First-principles data

Q: What does BEEF-vdW give for monoclinic ordered TlCl0.4Br0.6 (No. 12) (remark: doubtful)?
A: The electron effective mass m* is 0.39 m_e.

Q: What does PET-OMAD-S (machine-learned potential) give for monoclinic AlGaS2Se (No. 8) (+1% biaxial strain in the (100) plane, other dimensions held)?
A: The lowest optical phonon frequency at Γ (imaginary shown as negative) is 77.98 cm-1.

Q: What does PBEsol give for monoclinic Ba2CN2Br2 (No. 12) (-1% biaxial strain in the (001) plane) (remark: without LO-TO splitting)?
A: The top zone-centre optical mode is 1989 cm-1.

Task: estimate the HSE06 result for orthorhombic ordered AlP0.75Sb0.25 (No. 25).
Answer: D_calc 2.985 g/cm³, ⟨dNN⟩ 2.409 Å, unit cell dimension a 3.989 Å, b lattice parameter 7.996 Å, lattice parameter c 5.628 Å and average distance from Al to its 4 nearest neighbors 2.447 Å

Task: estimate the GFN1-xTB (tight binding) result for orthorhombic TiSi3C4 (No. 38).
Answer: V/N 11 A^3/atom

Q: What does r2SCAN give for K2OsO2Br3Cl (Fmm2)?
A: The V/N is 26 A^3/atom.

Task: estimate the MS-PBEl result for rhombohedral ZnSiO3 (No. 161) (remark: doubtful: the cell isn't fully relaxed).
Answer: formation energy per atom -1.9 eV per atom
Experimentally, ZnSiO3 (phase not stated) has a formation enthalpy of -1262 kJ/mol.

Q: What does vdW-DF-C09 give for Ti4Mn (I4/m) (on the lattice of Ti4Mo)?
A: The electronic density of states near the Fermi level (within about 0.2 eV) is 1.493 states/eV per atom.